| compound | space group | case | theory | distance from the Cr atom to its nearest neighbour, P (charge +1) [Å] | displacement of the Cr atom from the lattice site (charge +1) [Å] | distance from the Cr atom to its nearest neighbour, P (charge 0) [Å] | displacement of the Cr atom from the lattice site (charge 0) [Å] | distance from the Cr atom to its nearest neighbour, P (charge -1) [Å] | displacement of the Cr atom from the lattice site (charge -1) [Å] |
|---|---|---|---|---|---|---|---|---|---|
| ordered Ga0.25Al0.75P | #215 | Cr incorporated on the Ga sublattice, ordered alloy | r²SCAN | 2.32 | 0.02 | 2.37 | 0.08 | 2.41 | 0.01 |